Al2TeO6 [P-31m, No. 162], -1.5% isotropic strain within the (11-20) plane by r2SCAN => theoretical E_g^dir 2.712 eV
Ga4AlP2As3 [Imm2, No. 44], +2.4% isotropic strain within the (010) plane by HSE12s => theoretical E_g^dir 1.714 eV, 50th-percentile optical transition energy 5.101 eV
Ba2HgSbBi [Cmc21], -1.5% biaxial strain in the (001) plane by r2SCAN (remark: doubtful: the gap is so narrow that the bands may be crossed or inverted) => theoretical E_g^dir 0.066 eV
HP2-SiS2 [P21/c] by HSE06 => theoretical E_g^dir 3.899 eV
bixbyite In2O3, -0.75% isotropic strain within the (111) plane by PBEsol => theoretical E_g^dir 1.102 eV [measured: unstrained In2O3 (bixbyite, Ia-3): band gap = 2.9 eV]
ZrMo2O8 [P-3m1], +2% uniaxial strain along [11-20] by DD-RSH-CAM (remark: doubtful: the cells may differ in a second way, such as a distortion that only some of them made, so their differences needn't come from the stated change) => theoretical E_g^dir 5.540 eV
InS [I4/mmm, No. 139], at 1 GPa by HSE06 => theoretical E_g^dir 1.853 eV [measured: InS (β, orthorhombic) at ambient pressure: smallest direct gap = 2.58 eV]
NaInSe2 [R-3m, No. 166] by HSE06@PBE => theoretical E_g^dir 2.069 eV
BaRhO6I [P312, No. 149] by r2SCAN+rVV10 => theoretical E_g^dir 2.227 eV
CuAlS2 [R3m, No. 160] by vdW-DF-C09 => theoretical E_g^dir 1.851 eV [measured: CuAlS2 (I-42d): band gap = 3.45 eV]
Ag2CdGeS3Se [Cm, No. 8] by PBEsol+D3(BJ)+SOC => theoretical E_g^dir 0.273 eV
MgAg2C2O6 [P-3, No. 147] by DSH => theoretical E_g^dir 6.278 eV
InAl2B2Sb4P [Imm2, No. 44], in the InAl2B2Sb4As lattice by vdW-DF-C09 => theoretical E_g^dir 0.693 eV
Mg2LaTaO6 [R-3, No. 148], at 2.5 GPa by r2SCAN => theoretical E_g^dir 4.858 eV
Ga8As7Sb [I-42m] by PBEsol => theoretical E_g^dir 0.269 eV
Ga8P7Sb [I-42m] by r2SCAN => theoretical E_g^dir 1.536 eV